Computed values

Formula	Symmetry	Case	Method	Remark	Result
pristine Pt(111)	-	Cl atom (bonded to Mo, and to Pt of the surface; Cl-Mo 2.37 Å, Cl-surface Pt 2.53 Å) of intact adsorbed MoO2Cl2, coverage 0.94 × 10¹⁴ cm⁻²	r2SCAN ΔSCF on r2SCAN+rVV10 geometries	not checked against measurements; partly dissociated, with a bond stretched by over 18%	Cl 2p3/2 BE shift (after adding the work function of the surface without adsorbates, reference: Cl attached to Mo in MoO$_2$Cl$_2$ vapor) -2.61 eV; Cl 2p3/2 BE shift, initial-state part (adsorbate-free surface WF added, reference: Cl bonded to Mo in gas-phase MoO$_2$Cl$_2$) 0.27 eV; electronic relaxation part of the work-function-corrected chlorine 2p3/2 XPS shift vs. Cl attached to Mo in MoO$_2$Cl$_2$ vapour (Φ of the adsorbate-free surface added) -2.88 eV
Si$_2$H$_6$* → 2 SiH$_3$* over Cl-covered, Si-terminated TaSi$_2$(10-12) at an Cl density of 9.2 nm⁻²	-	surface cell area 1.53 nm²	harmonic transition-state theory on r2SCAN+rVV10//rev-vdW-DF2	the same calculation in rev-vdW-DF2 missed its lab check on clean surfaces' barriers; the surface itself rearranges; the layer rearranges into a higher form than its reference, and a lower one may exist; the layer has a lower arrangement that the search missed; counts from the reactant's rearranged layer; the top may be too high, as its layer is in a higher form than the reactant's; may include a further rebuilding of the surface; the layer is metastable; only an estimate, as no saddle converged	log10 of the site-normalized backward rate constant in s⁻¹ at unit coverages, 300 °C -0.3
H$_2$O$_2$* → 2 OH* on CO-precovered Ir(111) (7.8 CO/nm²)	-	surface cell area 1.03 nm²	harmonic transition-state theory on r2SCAN+rVV10//rev-vdW-DF2	the same calculation in rev-vdW-DF2 missed its lab check on clean surfaces' barriers; the layer rearranges into a higher form than its reference, and a lower one may exist; any barrier to entering the layer is left out	common logarithm of the reaction probability per surface collision from the gas phase at 300 °C, layer blocking not included 0.0
wurtzite AlN	P63mc	Zr on Al's site next to interstitial N, charge -1, spin 1/2, about C1 symmetry, nucleus: Zr with 5 N at 2.04 to 2.13 Å, part of the defect, 2.04 Å from the atom with the most spin	DD-PBE0 on HSE06 geometries	this charge is never the stable one	quadrupolar coupling constant of ⁹¹Zr -48.3 MHz; integrated spin magnetization in the atom's Voronoi volume -0.008 electrons
NH3 adsorbed on Ru(10-15) precovered with 1.8 (Cp) per nm²	-	1.69 nm² cell	rev-vdW-DF2	this method missed its lab check on clean surfaces; the clean surface's cell may differ in width	adsorption energy difference from the bare surface (positive if weaker) 0.30 eV
Si(111), with one Cl on each top Si atom, then modified (Cl replaced by F: 2.6 per nm²)	-	recoil ejection of F from the surface, kick along the outward normal to the F atom, which has 1 F-Si bond to the surface and lies 0.45 Å below the highest atom, 1.15 nm² cell at 0 K	HSE06 on r2SCAN geometries	the same calculation in r2SCAN missed its lab check on differences between elements' cohesive energies	unrelaxed removal energy of neutral F (all atoms fixed) 5.60 eV
reaction Co(EtCp)2* → Co(cyclo[C(CHCH3)CHCHCHCH])(EtCp)* + H* on Si-terminated CoSi2(111) precovered with 8.1 H per nm²	-	surface cell area 1.49 nm²	RPBE//rev-vdW-DF2	the layer has a lower arrangement that the search missed; any barrier to entering the layer is left out	transition-state energy referenced to the vapor-phase reactant 1.34 eV
rutile SnO$_2$	P4$_2$/mnm	nitrogen substitutional on oxygen complexed with a nitrogen substitutional on oxygen, charge -1, spin 1/2, about Cs symmetry, nucleus: N with 3 Sn at 2.01 to 2.02 Å, part of the defect, 3.32 Å from the atom with the most spin	HSE06	-	atomic p spin population ρ$_p$ (PAW sphere) 0.034 electrons
amorphous ternary oxide containing indium and zinc in a mole ratio of 5 to 1	-	O atom (bonded to 2 In and 1 Zn; to 3 In and 1 Zn without the defect; 3.68 Å from the defect) at interstitial H (charge +1; as a hydroxyl; nearest metals Zn at 2.5 Å, Zn at 2.5 Å, In at 2.7 Å, In at 2.7 Å and In at 2.8 Å)	r2SCAN	such values missed their lab check; a learned potential made the glass	¹⁷O QCC (C_Q) -2.57 MHz; asymmetry parameter of the nuclear quadrupole interaction 0.81
rutile TiO$_2$ with 2 Y_Ti and 1 V_O per 8-f.u. cell	-	most stable configuration found, (101)-oriented film pseudomorphic on SnO$_2$, P1 symmetry, axes of the ideal rutile cell	PBEsol	not checked against measurements; the film keeps a shear from its dopants' order; undoped rutile TiO2 comes out much too soft; includes local shifts around the defects	ionic contribution to the polarization based on formal charges 9.8 μC/cm²
interstitial O near the a-HfO$_2$/a-SiO$_2$ interface	-	3.4 Å from interface 2 in a-HfO$_2$, bonded to 2 O for q = +2 and to 4 Hf for q = -2	TASK	one site in one model; its depth differs with its charge; the same calculation in HSE06 missed its lab check	effective correlation energy U (negative for negative-U behavior), charge state 0 2.43 eV
pristine Al(111)	-	C atom (bonded to 3 H and Al; one of 2 alike) of intact adsorbed AlMe2(OiPr), coverage 0.91 × 10¹⁴ cm⁻²	r2SCAN ΔSCF on r2SCAN+rVV10 geometries	not checked against measurements	C 1s CLS (reference: C bonded to 3 H and Al in gas-phase Al(CH3)2(OiPr), work function φ of the adsorbate-free surface added) -2.00 eV; initial-state part of the C 1s shift (relative to C bonded to 3 H and Al in gaseous AlMe2(OiPr), after adding the adsorbate-free surface's work function) 0.14 eV; final-state (screening) part of the C 1s shift (relative to C bonded to 3 H and Al in gaseous AlMe2(OiPr), after adding the adsorbate-free surface's work function) -2.14 eV
zero-bias junction of FE Hf$_{0.5}$Zr$_{0.5}$O$_2$(001) (Pca2_1) with O-terminated RuO$_2$(100) on both sides	-	8 cation planes thick, ordered alloy, rutile RuO2 strained to fit the film, abrupt single-domain model, polarization counted from cubic fluorite, with 1/2 O added and 1/2 H added for each outermost cation at its top interface, polarized toward the top interface, at the interface that the polarization points toward	r2SCAN+rVV10	not checked against measurements; the film reconstructed here	areal number density of film Hf to electrode Ru contacts 5.0 per nm²; min. contact length (film Hf to electrode Ru) 3.22 Å; average Hf(film)–Ru(electrode) bond length 3.31 Å
the aqueous cleavage of the Si-Cl bond of Si(SiH3)3-Cl (a cluster model of silicon after a halogen's etch) by F⁻	-	4 further explicit waters, etchant at 1 mol/L, associative path	ωB97M-V/SMD//B3LYP-D4	this method missed its lab check; rough, as its top isn't a saddle	activation free energy at 25 °C (largest rise from the reactants or any earlier minimum) 27.1 kJ/mol; lg(k/s⁻¹) per bond from Eyring theory at 25 °C and c(etchant) = 1 mol/L 8.0; log k$_2$ (Eyring, per bond, k$_2$ in M⁻¹ s⁻¹, 25 °C, infinite dilution) 8.0
reaction H2* → 2 H* on Al-terminated γ-TiAl(110) precovered with 10.2 CH3 per nm²	-	surface cell area 1.37 nm²	harmonic transition-state theory on r2SCAN+rVV10//rev-vdW-DF2	the same calculation in rev-vdW-DF2 missed its lab check on clean surfaces' barriers; the surface itself rearranges; the layer rearranges into a lower form than its reference; the layer has a lower arrangement that the search missed; counts from the reactant's rearranged layer; may include a further rebuilding of the surface; the slab's lower magnetic state isn't used	base-10 logarithm of the forward reaction rate constant in s⁻¹ at 200 °C -2.1; base-10 logarithm of the forward reaction rate constant in s⁻¹ at 300 °C 0.0; base-10 logarithm of the forward reaction rate constant in s⁻¹ at 400 °C 1.5; log10 of the site-normalized backward rate constant in s⁻¹ at unit coverages, 300 °C -11.4
pristine p(2×2)-reconstructed Ge(100) with buckled dimers	-	C atom (in C2H6N; bonded to 3 H and N; one of 2 alike) of the adsorbed product of the step Ta(NMe2)5 → Ta(NMe2)4* + NMe2*, coverage 0.78 × 10¹⁴ cm⁻²	HSE06 ΔSCF on r2SCAN+rVV10 geometries	not checked against measurements; the product may have lower forms	ΔBE(C 1s) referenced to C with 3 H neighbors and one N neighbor in gaseous Ta(NMe2)5 -0.36 eV
α-Al2O3	R-3c	C on Al's site, charge -1, no free-carrier scattering, 1e20 defects/cm³, averaged over directions	PBEsol (partly with r2SCAN force constants) + T-matrix and Boltzmann transport	the same calculation in r2SCAN missed its lab check on dopants that give free carriers; the defect's scattering is probably a little low	LTC at 300 K with the defect modelled solely by changes in interatomic force constants 27.1 W/m-K
HfZrO4	Pc	N on O's site next to Si on Hf's site, polar orthorhombic phase, Hf and Zr in alternate (001) planes, charge +2, spin 1/2, on the O site with 2 Hf and 2 Zr at a mean 2.19 Å, about C1 symmetry, nucleus: O with 1 N at 1.36 Å, 1 Zr at 2.15 Å and 1 Hf at 2.24 Å, 1.36 Å from the atom with the most spin	HSE06	-	¹⁷O A$_{iso}$ -23.4 MHz; axial component of the ¹⁷O hyperfine tensor, (A∥ − A$_{iso}$)/2 -37.3 MHz; ¹⁷O C$_Q$ -11.4 MHz; nuclear quadrupole coupling asymmetry η 0.29; integrated spin magnetization in the atom's Voronoi volume 0.205 electrons; spin-up minus spin-down s occupation in the atom's PAW sphere 0.004 electrons
near-interface Si DB (back bonds to 2 Si + 1 O) in HfO$_2$/SiO$_2$/Si(001) model 2	-	0.5 Å into the Si from interface 1, the upper (001) face of Si against SiO2, total charge 0, reaction: Si• + NH3 → Si-NH2 + H	LC-ωPBE	one path at one site in one model; the bonds that change differ from those named; the released atom ends up bonded, not free; not checked against measurements	relative energy of the transition state (zero: separated neutral dangling bond and NH$_3$ gas molecule) 0.21 eV; E$_{FS}$ relative to neutral DB + NH$_3$(g) -1.54 eV
single H trapped at an O vacancy in amorphous In–Hf–O with an In:Hf cation ratio of 5:1	-	average over 6 sites with 4 In around the site	HSE06	a learned potential made the glass; not checked against measurements; in r2SCAN it would probably ionise first at some sites	lowest single-hop barrier from metal-bound H to hydroxyl, charge state +1 1.30 eV
amorphous ternary oxide containing indium and zinc in a mole ratio of 2 to 1	-	O atom (bonded to 4 In; 2.93 Å from the defect) at an O vacancy (charge 0; the missing O was bonded to 3 In and 1 Zn; nearest metals In at 1.7 Å, In at 2.2 Å, Zn at 2.3 Å, In at 2.7 Å and Zn at 3.4 Å)	r2SCAN	such values missed their lab check; a learned potential made the glass; it may ionize in a larger cell	¹⁷O QCC (C_Q) 3.18 MHz; asymmetry parameter of the nuclear quadrupole interaction 0.45
amorphous Zr$_2$Al$_2$O$_7$ network	-	one N2 molecule	r2SCAN on r2SCAN+rVV10 geometries	not checked against measurements; a learned potential made the glass; for the intact gas, which may also react with the glass; in some cells the gas is partly an ion, which semilocal DFT favours, or one of the path's saddles is unconfirmed, so the barrier may be too low, or a lower path may be missing, or the barrier is only a lower bound for its path	median permeation activation energy E$_P$ (5 cells, maximum along the most favorable pathway through the glass, measured from the free gas) 5.34 eV; median of E$_{TS}$ − E$_{min}$ for diffusion over 5 cells (TS: highest point of the easiest path through the glass, min: lowest-energy site) 3.72 eV
monoclinic HfO$_2$	-	lutetium substitutional on hafnium complexed with a titanium substitutional on hafnium, minimum-energy configuration at every charge state	HSE06	not checked against measurements	lowest principal elastic dipole moment at charge -1 and E$_F$ = E$_v$ (positive sign: defect expands the lattice) -3.9 eV; intermediate principal double-force moment of the defect (elastic dipole, positive = expansive), charge -1, Fermi level at the top of the valence band 0.6 eV; highest principal component of the elastic dipole tensor, P$_{max}$ (charge state -1, Fermi level at the valence band maximum, positive for expansion of the host) 5.1 eV
WCl$_5$ on the clean bixbyite In$_2$O$_3$(111) surface	-	non-dissociative adsorption, θ = 0.56 nm⁻²	r2SCAN+rVV10	the gap nearly closes, so it's sensitive to the cell and method; at best metastable, as a reacted form is lower in r2SCAN+rVV10	shortest adsorbate–surface Cl–In distance 2.58 Å; shortest adsorbate–surface W–O distance 1.82 Å; largest-magnitude change in W-Cl bond length on adsorption (signed) 0.350 Å
Mg4/Co(0001)	-	no chemical reaction with the support	r2SCAN+rVV10	this method missed its lab check; a larger cell may hold a lower, longer shape	energy of the heaped or upright form relative to the flat-lying form 1.22 eV
Sb substituting for Ru in amorphous Ru$_{50}$Ti$_{50}$	-	mean across local environments, one per site	r2SCAN	this method missed its lab check; a learned potential made the glass; some hops end in hardly any well; sites were chosen for an easy hop of the host's atom	activation energy offset from ruthenium self-diffusion by vacancy hopping (migration energy difference minus vacancy binding energy) -0.65 eV
N(CH$_3$)$_2$-precovered (3.7 nm⁻²), Si-terminated Mo$_3$Si(110) with adsorbed MoO$_2$Cl$_2$	-	surface cell area 1.35 nm²	optB88-vdW//rev-vdW-DF2	the same calculation in rev-vdW-DF2 missed its lab check on clean surfaces; the layer rearranges into a higher form than its reference, and a lower one may exist; it may split as it lands; the search may have missed a lower arrangement of the layer	adsorption energy difference from the bare surface (positive if weaker) 0.42 eV
homogeneous gas-phase protolytic reaction between AlH(CH$_3$)$_2$ and HBr producing AlH(CH$_3$)Br and CH$_4$	-	-	transition-state theory with Eckart tunneling on CCSD(T)//ωB97X-D3(BJ)	the same calculation in ωB97M-V missed its lab check on rates; its basis overbinds saddles with such heavy atoms, so the barrier is probably too low	log₁₀[k$_∞$(100 °C)/(cm³ molec⁻¹ s⁻¹)] -14.0; log₁₀[k$_∞$(200 °C)/(cm³ molec⁻¹ s⁻¹)] -13.8; log₁₀[k$_∞$(300 °C)/(cm³ molec⁻¹ s⁻¹)] -13.6; log₁₀[k$_∞$(400 °C)/(cm³ molec⁻¹ s⁻¹)] -13.4
amorphous Ga-Zn oxide (Ga:Zn = 5:1)	-	Ga atom (bonded to 4 O at 1.85 to 1.86 Å), defect-free, quenched sample 7	r2SCAN with semicore states	such values missed their lab check; a learned potential made the glass	⁷¹Ga C_Q -10.3 MHz
Si dangling bond (backed by one Ge, one O and one Si) with added H near the interface of SiO2 on Si0.5Ge0.5(001) strained to Si	-	d$_{int}$ = 0.7 Å (in Si$_{0.5}$Ge$_{0.5}$, from interface #2)	HSE06	one site in one model; a lower structure may be missing; this method missed its lab check	ΔE$_{rxn}$ for passivation at E$_F$ = (E$_C$ + E$_V$)/2 of Si$_{0.5}$Ge$_{0.5}$ (molecular H$_2$ reservoir, negative = exothermic) -1.05 eV
NiSi$_2$	-	non-close-packed step running along [11-2] on the (111) surface, fluorite-type, stepped (597) surface, no reconstruction, full Si-Ni-Si terrace termination, terrace width = 13.3 Å, step height = 1 layer, minimum-energy edge (PBEsol, mid-range μ), CN_min = 5 (Si), stoichiometric, values for Si with CN = 5 (r$_{cut}$ = 2.80 Å)	PBEsol	-	atomic shift from the bulk-truncated position perpendicular to the vicinal plane (positive toward the vacuum) -0.08 Å; mean signed deviation of bond lengths from their bulk values -2.7 %
Cl diffusion along the coincidence interface of Ir(111) with N-terminated wurtzite AlN(000-1)	-	4:3 supercell match, relative rotation 30°, with the strain (1% and 1%) applied to AlN	PBEsol	the same calculation in r2SCAN missed its lab check; an idealized interface	substitutional Cl energy relative to the most stable Cl site there 0.17 eV; E(Cl interstitial or interstitialcy) − E(most stable Cl state there) 0.00 eV